DFT results

HBr adsorbed on bare C54-TiSi2(001) (coverage 0.64 per nm², intact) was studied in optB88-vdW (remark: the thin slab distorts; the surface is metastable, as it has a lower form; at best metastable, as a reacted form is lower in r2SCAN+rVV10), where its min. d(Br–Ti), adsorbate Br to surface Ti equals 2.76 angstrom.
a freestanding (111)-oriented HfO₂ thin film 5 cation layers thick, cut from the ferroelectric orthorhombic Pca2_1 phase (c-axis polarization, per 45 Å² cell: 1 extra F⁻ on the positive side, 1 F in place of O on the negative side) was studied in one-shot HSE06 on r2SCAN+rVV10 orbitals and geometries (remark: not checked against measurements; the k-mesh can miss a band edge), where its ionization energy (IE) of the surface toward which the polarization points equals 8.37 eV, its ionization energy (IE) at the face with negative polarization charge equals 7.71 eV, its E_vac − E_CBM at the positive polar face equals 2.45 eV, its electron affinity of the negative polar surface equals 1.79 eV and its calculated bandgap (counting any surface states) equals 5.9 eV.
Within RPBE on rescaled r2SCAN geometries, the Ti_Mo-C_i pair in molybdenum (Mo) in No. 229 (supercell, N_sites = 108) (remark: not checked against measurements; the interaction reaches far, so further shells and periodic images may matter) is found to have a binding energy (most stable structure identified, positive for attraction and negative for repulsion) of 0.222 eV.
Within r2SCAN+rVV10, tricarbonyl(1,3-cyclohexadiene)ruthenium adsorbed on bare Cu2O(111) (adsorbed without dissociation, 0.81/nm²) (remark: a bond of the surface opens) is found to have a min. d(Ru–Cu), adsorbate Ru to surface Cu of 2.69 angstrom, a min. d(C–Cu), adsorbate C to surface Cu of 1.98 angstrom, a min. d(O–Cu), adsorbate O to surface Cu of 1.85 angstrom, a min. d(C–O), adsorbate C to surface O of 1.32 angstrom, a largest change in Ru–C bond distance upon adsorption of 0.279 angstrom and a largest change in C–O bond distance upon adsorption of 0.143 angstrom.
The etch step (*O)SiF3 + CF4(g) → *OCF3 + SiF4(g) (CF4 breaking the last Si-O back bond; once the site has reacted with 2 HF) on α-cristobalite SiO₂(101) surface with a coverage of 4.9 F/nm² (1.63 nm² surface cell) was studied in r2SCAN+rVV10, where its Si-F distance at the transition state (a bond that the reaction forms) equals 1.61 Å, its O-C distance at the transition state (a bond that the reaction forms) equals 2.69 Å, its fluorine–carbon separation in the transition state for the bond that breaks equals 2.53 angstrom and its silicon–oxygen separation in the transition state for the bond that breaks equals 1.79 angstrom.
A surface Si atom (bonded to H and 2 Si, and to C of the adsorbate; 0.1 Å above the adsorbate-free surface's top heavy atom) beside reacted EtCOOH (inserted into a surface Si-Si bond) on Si(100)-(2×1) with two H atoms per dimer, one at each end (surface coverage 0.85 nm⁻²) was studied in HSE06 ΔSCF on r2SCAN+rVV10 geometries (remark: other products may be lower), where its Si 2p3/2 core-level binding energy (CLBE, from the surface's pre-adsorption vacuum level, aligned to one measured peak) equals 104.35 eV and its Si 2p3/2 CLS relative to the substrate component equals 0.44 eV.
Within r2SCAN+rVV10, antipolar orthorhombic (Pbca) Hf0.5Zr0.5O2 with La on 6.25% of the cation sites and compensating vacancies on 1.56% of the O sites (clamped to the polar phase's (111) plane at +1% biaxial strain, in its own lowest orientation, one quasi-random Hf15Zr15La2O63 cell) (remark: not checked against measurements) is found to have a calculated bandgap (counting any defect levels) of 4.2 eV.
A Cl atom (bonded to Al) of intact adsorbed AlCl3 on clean Si-Co-Si trilayer-terminated CoSi₂(111) (surface coverage 0.91 nm⁻²) was studied in r2SCAN ΔSCF on r2SCAN+rVV10 geometries (remark: not checked against measurements), where its ΔBE(Cl 2p3/2) vs. Cl bonded to Al in AlCl₃(g) (adsorbate-free surface work function Φ added) equals -2.62 eV, its Cl 2p3/2 CLS in the initial-state approximation, relative to Cl bonded to Al in gas-phase AlCl₃, after addition of the adsorbate-free slab's work function equals -0.51 eV and its final-state effect on the Cl 2p3/2 core-electron binding energy shift from Cl bonded to Al in gaseous AlCl₃, with energy scales aligned by adding the adsorbate-free surface's work function equals -2.11 eV.
An O atom (bonded to 2 Ga and 1 Zn; 3.58 Å from the defect) at an O vacancy holding one H (charge +1; as H on metal; the missing O was bonded to 1 In and 2 Zn; nearest metals Zn at 1.8 Å, In at 2.2 Å, Zn at 2.9 Å, Ga at 3.1 Å and Ga at 3.2 Å) in low-density a-InGaZnO₄ model with ρ = 5.24 g·cm⁻³ was studied in HSE06 on r2SCAN geometries (remark: such values missed their lab check; a learned potential made the glass), where its ¹⁷O QCC (C_Q) equals 5.68 MHz.
Within ωB97M-V without VV10//ωB97X-D3(BJ), gaseous Ga(OH)3 (name: trihydroxogallium) is found to have a permanent dipole moment of 0.02 D.
a freestanding (111)-oriented ZrO₂ thin film 5 cation layers thick, cut from the ferroelectric orthorhombic Pca2_1 phase (polar axis [001], adsorbed species: OH⁻ (positive face) and H⁺ (negative face), 1 each per 46 Å²) was studied in LDA on r2SCAN+rVV10 geometries (remark: not checked against measurements; sensitive to the arrangement of H), where its vacuum-level shift on going from the negatively to the positively polarised face equals 0.36 eV.
An O atom (bonded to 2 In and 1 Zn at 1.93 to 2.06 Å) in amorphous oxide with a metal composition of In:Ga:Zn = 2:2:1 (defect-free, melt-quenched sample 6) was studied in HSE06 on r2SCAN geometries (remark: such values missed their lab check; a learned potential made the glass; the sign means little, as η is near 1), where its ¹⁷O QCC (C_Q) equals -4.66 MHz.